DFT results

α-cristobalite SiO2(101) with 4.9 single silanols per nm², band of the umbrella of CH3 bonded to C (mixed with the wag of CH2 bonded to C and N; 8 modes per cell) at the reacting site after the step O-H* + Hf(NEt2)4 → O-Hf(NEt2)3* + HNEt2, 1.6 nm² cell by r2SCAN+rVV10 (remark: such values missed their lab check in r2SCAN+rVV10; the product may have lower forms) → ν̃_harm of the band's lowest-wavenumber component 1368 cm-1, ω_harm (highest mode of the band) 1384 cm-1
amorphous ternary oxide containing gallium and zinc in a mole ratio of 1 to 1, Ga atom (bonded to 4 O; 3.65 Å from the defect) at an O vacancy holding one H (charge +1; as H on metal; the missing O was bonded to 2 Ga and 1 Zn; nearest metals Ga at 1.8 Å, Zn at 2.0 Å, Ga at 2.8 Å, Ga at 3.5 Å and Ga at 3.6 Å) by HSE06 on r2SCAN geometries (remark: such values missed their lab check; a learned potential made the glass) → NQCC C_Q for Ga-71 -16.9 MHz